Computed values

Calculations on the reaction O-GeH3* + H2O → O-GeH2(OH)* + H2 (co-reactant's ligand exchange; following O-H* + Ge2H6 → O-GeH3* + GeH4; the grafted Ge is bonded to one O of the surface; GeH3 = germyl) on α-cristobalite SiO₂(101) slab with 4.9 single Si–OH groups per square nanometer of surface (simulation box cross-sectional area: 1.63 nm2) with r2SCAN+rVV10 yield a zero-point correction to the activation barrier (from the adsorbed state) of -0.11 eV, a zero-point correction to the transition-state energy (relative to the separated reactants) of 0.00 eV, a zero-point correction to the adsorption energy before reaction of 0.11 eV and a zero-point correction to the reaction energy (from the separated reactants to the separated products) of -0.10 eV.

With hybrid DFT (HSE06), we obtain for the Y–Sc complex (Y_Hf–Sc_Hf) in ordered Hf₀.₅Zr₀.₅O₂ (Pc) (polar orthorhombic phase, Hf and Zr in alternate (001) planes, charge -1, spin 1/2, about C1 symmetry, nucleus: O with 1 Hf at 2.08 Å, 1 Sc at 2.19 Å, 1 Zr at 2.22 Å and 1 O at 2.33 Å, 2.33 Å from the atom with the most spin) (remark: this charge is never the stable one) an isotropic ¹⁷O hyperfine coupling a of -56.6 MHz, an axial ¹⁷O hyperfine coupling b (A∥ = a + 2b) of -64.7 MHz, a quadrupole coupling eQVzz/h of ¹⁷O of -6.01 MHz, a field-gradient asymmetry η of 0.20, a net spin on the atom (in its Voronoi cell) of 0.404 electrons and a net s spin on the atom (in its PAW sphere) of 0.010 electrons.

With HISS, we obtain for C on Si's site with added F near the interface of nitrided SiO2 on the polar faces of 4H-SiC (3.2 Å inside 4H-SiC at interface 1 with nitrided SiO₂ (Si face, (0001))) (remark: one site in one model; shallow levels aren't counted; the passivant doesn't stay bonded at the defect) a stable charge with the Fermi level at the VBM of 4H-SiC of 1 e and a stable charge with the Fermi level at the CBM of 4H-SiC of -1 e.

Calculations on a thermal Ti(C₆H₆)₂–SiH₃Cl ALD cycle for TiSi₂ on the Si/Ti-terminated (131) face of C54-TiSi₂ (a < b < c) (doses: 10 Pa for 2 s then 100 Pa for 10 s, with 5 s purges) with a mean-field microkinetic model on rev-vdW-DF2 (worse than guessing on published processes) (remark: this model missed its lab check; the model has no sink for the precursor's carbon, so any that stays limits growth; saturation is unsure, as dense layers rebuild the surface; no growth of TiSi2, with solid SiC favoured; that may be false, as this functional puts deposition too far uphill) yield a net Si growth per cycle (100 °C) of 0.00 atoms/nm², a net Ti growth per cycle (100 °C) of 0.00 atoms/nm², a net Si growth per cycle (200 °C) of 0.00 atoms/nm², a net Ti growth per cycle (200 °C) of 0.00 atoms/nm², a net Si growth per cycle (300 °C) of 0.00 atoms/nm² and a net Ti growth per cycle (300 °C) of 0.00 atoms/nm².

Calculations on Sn at the coincidence interface of Mo(110) with bcc Ta(110) (substituting on the most compressed Mo site, one solute atom per 0.63 nm², matched at 9:8 surface cells, rotated by 19.5°, Ta strained by 1.1% and 1.1%) with DFT (r2SCAN) (remark: not checked against measurements; an idealized interface, with no sites tried inside the Ta; an atom of the conductor has entered the other material) yield a segregation energy from a substitutional site in bulk Mo (negative if bound) of 0.07 eV.

With r2SCAN+rVV10, we obtain for the reaction O-H* + ZnMe2 → O-ZnMe* + CH4 (first ligand exchange) on hydroxylated α-Al₂O₃(0001) slab carrying 15.3 bridging OH groups per square nanometre (simulation box cross-sectional area: 1.37 nm2) a H-C distance at the transition state (a bond that the reaction forms) of 1.30 Å, a Zn-O distance at the transition state (a bond that the reaction forms) of 2.74 Å, a O-H distance at the transition state (a bond that the reaction breaks) of 1.37 Å, a Zn-C distance at the transition state (a bond that the reaction breaks) of 2.21 Å and a lower bound on the transition state's imaginary frequency of 863 cm-1.

Calculations on the second transition state in the aqueous oxidation of the Si-H bond of SiH2(OH)-H by HO2⁻ (3 further explicit waters, etchant at 1 mol/L, multistep oxidation; at this point: H-O forms, Si-H breaks, O-O breaks and H transfer) with B3LYP-D4/C-PCM yield a Si-H distance (bond to the leaving group) of 1.625 Å and a magnitude of the imaginary frequency of 669 cm-1.

Calculations on an O atom (in CH3O; bonded to C, and to 3 Ta of the surface) of reacted MeOH (split into CH3O (on Ta) and H (on Ta)) on bare θ-TaN(0001), ending in Ta (coverage 1.12 per nm²) with r2SCAN on r2SCAN+rVV10 geometries (remark: the surface is metastable, as it has a lower form; other products may be lower) yield a Bader charge of O (ground state) of -1.25 e, a Bader charge of O (with the core hole, counting its charge) of -0.79 e and an adsorbate's gain of Bader electrons with the core hole (which overstates the charge transfer) of 0.42.

Calculations on the vacancy–Y complex (V_O–Y_Hf) in monoclinic hafnium oxide (P2₁/c) (lowest-energy configuration for each charge state) with DFT (r2SCAN) (remark: its two charges lie on unlike sites or axes; not checked against measurements) yield a transition level above valence band (+1/0) of 3.08 eV, a pressure coefficient of the transition level's height above the valence band (+1/0) of -2 meV/GPa and a pressure coefficient of the transition level's depth below the conduction band (+1/0) of 8 meV/GPa.

Calculations on a surface O atom (bonded to Ti, and to Si of the adsorbate; accepting an H bond from O; 0.1 Å above the adsorbate-free surface's top heavy atom) beside the adsorbed product of the step O-H* + SiCl4 → O-SiCl3* + HCl on (001)-oriented anatase TiO₂ after surface hydroxylation (4.7 × 10¹⁴ terminal OH groups/cm²) (adsorption density 0.78 nm⁻²) with PBEsol ΔSCF on r2SCAN+rVV10 geometries (remark: its lab check passed, but had no case like this; the real surface's full reconstruction is left out; the product may have lower forms) yield a core-level O 1s binding energy (from the vacuum level of the adsorbate-free surface, calibrated to one measured line) of 536.91 eV and a core-level O 1s binding-energy shift (relative to the substrate's own line) of 1.22 eV.

Calculations on a Pd substitutional on Nb in Nb₂N (diniobium nitride) (P-31m) (Δμi ≤ 0 and vacancy E_f ≥ 0 as the only bounds on the rich limits, no limits from other compounds) with DFT (r2SCAN) (remark: not checked against measurements) yield a solution energy (Nb-rich, Pd from bulk Pd) of 2.34 eV and a solution energy (N-rich, Pd from bulk Pd) of 0.77 eV.

Calculations on the etch reaction AlF3(s) + 2 CF3COOH(g) → AlF(CF3COO)2(g) + 2 HF(g) of solid AlF₃ (R-3c) with r2SCAN+rVV10 yield an overall reaction energy per atom removed of 3.34 eV.